Computed values

With r²SCAN, we obtain for the (0001) surface plane of geikielite (MgTiO₃) [R3̄] (film thickness 18.5 Å) an average nearest-neighbor distance of 1.894 Å, a height difference between the highest and lowest nuclei in the film of 16.67 Å and a minimum distance between any two atoms of 1.839 Å.
With GGA-PBEsol, we obtain for an ultrathin sheet of SnSeS an average nearest-neighbor distance of 2.613 Å, a thickness t measured between outermost atomic centres of 3.222 Å, a unit-cell edge length a of 6.449 Å, a length of lattice vector b of 11.17 Å, an average bond length from Se to its 3 closest atoms of 2.698 Å and an average bond length from S to its 3 closest atoms of 2.582 Å.
Calculations on a SrAl₂Si₂(101̄1) slab [P3̄m1] (film thickness 6.5 Å) with GGA-PBEsol yield an average nearest-neighbor distance of 2.582 Å, a height difference between the highest and lowest nuclei in the film of 4.330 Å and a minimum distance between any two atoms of 2.397 Å.
With r²SCAN, we obtain for the (11-20) surface of InAlSb2 [P3m1] (8.9 Å film) an average nearest-neighbor distance of 2.702 Å, a height difference between the highest and lowest nuclei in the film of 7.537 Å and a minimum distance between any two atoms of 2.641 Å.
Calculations on a NiFe(100) slab [P4/nmm] (film thickness 5.0 Å) with GGA-PBE yield an average nearest-neighbor distance of 2.419 Å, a height difference between the highest and lowest nuclei in the film of 3.584 Å and a minimum distance between any two atoms of 2.407 Å.
Calculations on a Mg₂ZnO₃(001) slab [Immm] (film thickness 4.5 Å) with GGA-PBE yield an average nearest-neighbor distance of 2.095 Å, a height difference between the highest and lowest nuclei in the film of 3.012 Å and a minimum distance between any two atoms of 2.055 Å.
With GGA-PBE, we obtain for a W₂B(101) slab [I4/mcm] (film thickness 5.4 Å) an average nearest-neighbor distance of 2.302 Å, a height difference between the highest and lowest nuclei in the film of 3.838 Å and a minimum distance between any two atoms of 2.281 Å.
Calculations on a (110) film of TaC (about 8 Å thick, with Hf for the outermost Ta) with GGA-PBEsol yield an average nearest-neighbor distance of 2.160 Å, a thickness t measured between outermost atomic centres of 6.173 Å and a minimum distance d_min from a substitution site to any atom in the rest of the slab of 2.157 Å.
Calculations on AuBr [P4₂/ncm] with PBE+D3(BJ) (remark: doubtful) yield an average nearest-neighbor distance of 2.485 Å.
Calculations on a SnPb₂S₃(110) slab [I4/mmm] (film thickness 11.9 Å) with GGA-PBE yield an average nearest-neighbor distance of 2.694 Å, a height difference between the highest and lowest nuclei in the film of 8.980 Å and a minimum distance between any two atoms of 2.594 Å.
Calculations on an ordered WGe₀.₅Si₁.₅(010) slab [Cmmm] (film thickness 11.9 Å) with GGA-PBEsol yield an average nearest-neighbor distance of 2.567 Å, a height difference between the highest and lowest nuclei in the film of 11.12 Å and a minimum distance between any two atoms of 2.456 Å.
With PBE+D3(BJ), we obtain for an ultrathin sheet of ZrTiSeS₅ [Pm] (number of layers: 1) an average nearest-neighbor distance of 2.343 Å, a thickness t measured between outermost atomic centres of 6.047 Å, a unit-cell edge length a of 3.522 Å and a length of lattice vector b of 4.994 Å.
With GGA-PBEsol, we obtain for a C54 TiSi₂(001) slab [Fddd] (film thickness 6.4 Å) an average nearest-neighbor distance of 2.535 Å, a height difference between the highest and lowest nuclei in the film of 4.309 Å and a minimum distance between any two atoms of 2.518 Å.
Calculations on a PbSn₃O₈(010) slab [Cmmm] (film thickness 3.4 Å) with GGA-PBEsol yield an average nearest-neighbor distance of 2.038 Å, a height difference between the highest and lowest nuclei in the film of 2.590 Å and a minimum distance between any two atoms of 1.976 Å.
Calculations on an ordered Mg₀.₅Cd₀.₅Te(112̄0) slab [R3m] (film thickness 6.9 Å) with r²SCAN yield an average nearest-neighbor distance of 2.761 Å, a height difference between the highest and lowest nuclei in the film of 5.015 Å and a minimum distance between any two atoms of 2.730 Å.
With GGA-PBEsol, we obtain for the (10-10) surface of PdAu [R-3m] (6.5 Å film) an average nearest-neighbor distance of 2.732 Å, a height difference between the highest and lowest nuclei in the film of 5.512 Å and a minimum distance between any two atoms of 2.675 Å.
With PBE+D3(BJ), we obtain for an ultrathin sheet of InSbTe₃ [R3m] (number of layers: 1) an average nearest-neighbor distance of 2.975 Å, a thickness t measured between outermost atomic centres of 7.134 Å and a unit-cell edge length a of 4.250 Å.
Calculations on a TiSiC₂(112̄0) slab [P6₃mc] (film thickness 7.9 Å) with GGA-PBEsol yield an average nearest-neighbor distance of 1.878 Å, a height difference between the highest and lowest nuclei in the film of 6.547 Å and a minimum distance between any two atoms of 1.781 Å.
Calculations on an ordered Cd₀.₅Zn₀.₅O(112̄0) slab [R3m] (film thickness 3.4 Å) with r²SCAN yield an average nearest-neighbor distance of 1.902 Å, a height difference between the highest and lowest nuclei in the film of 1.856 Å and a minimum distance between any two atoms of 1.824 Å.
With GGA-PBEsol, we obtain for a body-centered cubic Au(111) slab (film thickness 17.8 Å) an average nearest-neighbor distance of 2.747 Å, a height difference between the highest and lowest nuclei in the film of 16.37 Å and a minimum distance between any two atoms of 2.679 Å.
With r²SCAN, we obtain for the (10-10) surface of wurtzite InSb [P63mc] (8.0 Å film) an average nearest-neighbor distance of 2.800 Å, a height difference between the highest and lowest nuclei in the film of 6.007 Å and a minimum distance between any two atoms of 2.763 Å.
Calculations on the (010) surface of FeNiB2 [Pmn21] (10.2 Å film) with GGA-PBEsol yield an average nearest-neighbor distance of 1.942 Å, a height difference between the highest and lowest nuclei in the film of 9.101 Å and a minimum distance between any two atoms of 1.807 Å.
Calculations on a (0001) slab of Al (approx. thickness 12 Å, Ge instead of the outermost Al) with GGA-PBE yield an average nearest-neighbor distance of 2.840 Å, a thickness t measured between outermost atomic centres of 9.367 Å and a minimum distance d_min from a substitution site to any atom in the rest of the slab of 2.850 Å.
With r²SCAN, we obtain for a Hf₆CN₅(100) slab [C2/m] (film thickness 6.8 Å) an average nearest-neighbor distance of 2.199 Å, a height difference between the highest and lowest nuclei in the film of 4.687 Å and a minimum distance between any two atoms of 2.122 Å.